{"compound": "RaNdAgTe3", "space_group": "Cmcm", "method": "r²SCAN+rVV10", "remark": "4f moments left out", "magnetization M [Bohr magnetons per atom]": 0.0}
{"compound": "TeS2 (tellurium disulfide)", "space_group": "P3_1", "system": "spin-unpolarized", "method": "r²SCAN+rVV10", "volume [Å3/atom]": 28}
{"compound": "Pd6Te", "space_group": "R-3m", "method": "r2SCAN meta-GGA", "theoretical density [g/cm3]": 11.43, "energy above the convex hull of competing phases [meV atom⁻¹]": 43, "cohesive energy [eV/atom]": 3.97, "density of states at the Fermi energy [per eV per atom]": 0.67}
{"compound": "Cu3InO3", "space_group": "P-1", "method": "r2SCAN meta-GGA", "theoretical density [g/cm3]": 6.27, "energy above the convex hull of competing phases [meV atom⁻¹]": 108, "cohesive energy [eV/atom]": 4.11}
{"compound": "VCu2Zn", "space_group": "P4/mmm", "method": "r2SCAN meta-GGA", "maximum local moment m_max [μ_B]": 0.82, "magnetisation μ_0M [T]": 0.00, "spin polarization ratio at the Fermi energy (absolute value) [%]": 2, "FM stabilisation energy against the most favourable competing order [meV per magnetic atom]": -7}
{"compound": "Tl4SnS3", "space_group": "P2_1/c", "method": "r²SCAN+rVV10", "bulk modulus B_0 [GPa]": 22}
{"compound": "CuCoIn2Se5", "space_group": "P-1", "method": "r²SCAN+rVV10", "theoretical density [g/cm3]": 5.90, "energy above the convex hull of competing phases [meV atom⁻¹]": 51, "cohesive energy [eV/atom]": 3.58, "density of states at the Fermi energy [per eV per atom]": 0.06}
{"compound": "Mn3CdN", "space_group": "Pm-3m", "method": "r2SCAN meta-GGA", "heat of formation [eV/atom]": -0.3}